We ran r²SCAN+rVV10 on an m-HfO2 (001) slab in vacuum (P21/c, 6 cation layers) (surface peroxide formed by adding 2 O to each face of the 26 Å² cell) (remark: not checked against measurements) and found that its tensile surface stress along the 5.09 Å in-plane lattice vector (compression negative) is -0.96 N/m, its in-plane surface stress normal to the 5.09 Å lattice vector (positive = tensile) is 2.71 N/m and its absolute shear surface stress along the 5.09 Å lattice vector is 2.55 N/m.